First-principles data

* ordered Al₀.₅Ga₀.₅P₀.₇₅As₀.₂₅ (space group Pm), (2,2) superlattice: PET-OMat-S (machine-learned potential) formation energy per atom -0.49 eV per atom
* PbGeSn2S2Se2 (space group P4/mmm), 3 + 3 superlattice: LDA formation energy per atom -0.42 eV per atom
* ScVGaAs (space group Pmn2₁): PBEsol formation energy per atom -0.55 eV per atom
* In₂Al₂P₂BiSb (space group Pm), (3,3) superlattice: r²SCAN (remark: doubtful: it includes the strain energy of another functional's geometry) formation energy per atom -0.18 eV per atom
* TaNbVC2 (space group R3m): AM05 (remark: doubtful: it includes the strain energy of another functional's geometry) formation energy per atom -0.56 eV per atom
* In3GaTe2S2 (space group P3m1): PET-OMat-S+D3(BJ) (machine-learned potential) formation energy per atom -0.42 eV per atom
* BaSrTiSnO6 (space group P4/mmm), 2 + 2 superlattice: SevenNet-l3i5 (machine-learned potential) formation energy per atom -2.64 eV per atom
* TiAlW₄ (space group Cmmm), (1,1) superlattice: vdW-DF-cx (remark: doubtful: it includes the strain energy of another functional's geometry) formation energy per atom -0.01 eV per atom
* SrO2 (space group I4/mmm): SevenNet-0 (machine-learned potential) formation energy per atom -1.91 eV per atom; vs measured: formation enthalpy -631.4 kJ/mol (298 K)
* ordered Zn₀.₅Cd₀.₅Se₀.₅Te₀.₅ (space group P3m1), (4,4) superlattice: PET-OMat-S (machine-learned potential) formation energy per atom -0.53 eV per atom
* Bi₂AlRuO₆ (space group R3), (1,1) superlattice: r²SCAN formation energy per atom -1.68 eV per atom
* ordered Ta₀.₅Nb₀.₅SF₂ (space group P4/mmm), (2,2) superlattice: PET-MAD-S 1.6 (machine-learned potential) formation energy per atom -2.25 eV per atom
* TiPtSi (space group F4̄3m): PBE formation energy per atom -0.92 eV per atom
* In2Al2SbAsP2 (space group Pmm2), 1 + 1 superlattice: TPSS (remark: doubtful: it includes the strain energy of another functional's geometry) formation energy per atom -0.27 eV per atom
* tantalum diantimonide (space group C2/m): PET-OMAD-S (machine-learned potential) formation energy per atom -0.19 eV per atom
* CoPtGeSi (space group P4mm): PBE (remark: doubtful: it includes the strain energy of another functional's geometry) formation energy per atom -0.28 eV per atom
* W₆ReMo (space group P4̄m2), (1,1) superlattice: optB86b-vdW (remark: doubtful: it includes the strain energy of another functional's geometry) formation energy per atom 0.11 eV per atom
* DyLuIr₆B₄ (space group P6/mmm), (1,1) superlattice: PBEsol formation energy per atom -0.69 eV per atom
* ZnPb₄ (space group Ccce): RPBE (remark: doubtful: it includes the strain energy of another functional's geometry) formation energy per atom 0.11 eV per atom
* Cr3Si-type Nb₃Pt: PBEsol formation energy per atom -0.43 eV per atom
* hexagonal iron(II) telluride: PBEsol formation energy per atom -0.01 eV per atom
* ordered NiGe₀.₅Si₀.₅ (space group P2₁/m): PBE formation energy per atom -0.40 eV per atom
* ordered CsSn₀.₅Ge₀.₅Br₃ (space group P4/mmm), (1,1) superlattice: LAK (remark: doubtful: it includes the strain energy of another functional's geometry) formation energy per atom -1.41 eV per atom
* ordered NiS₀.₅Se₀.₅ (space group P6̄m2): r²SCAN formation energy per atom -0.30 eV per atom